Computed values

hexagonal Bi2AuTi6 (P-62m, hexagonal) by r2SCAN + spin-orbit coupling -> orbital moments (spins along a, Au) 0.006 μB
P6/mmm YSi2(10-10) on Pnma PbCl2(100) by r2SCAN+rVV10 with HSE06 band edges (remark: this method failed a lab check: a barrier's change between two metals on one substrate) -> electron barrier 0.68 eV
trigonal SiO2(10-10) grown on cubic HfO2(110) by r2SCAN+rVV10 -> work of separation 2.75 J/m²
tetragonal Hf2Ba3O7 (I4/mmm, tetragonal), Ba-on-Hf antisite defect, growth conditions giving the lowest defect formation energy by r2SCAN with HSE06 band edges -> formation energy with Fermi level at valence band top (charge 0) 4.24 eV, formation energy with Fermi level at valence band top (charge -1) 6.11 eV, formation energy with Fermi level at valence band top (charge -2) 7.81 eV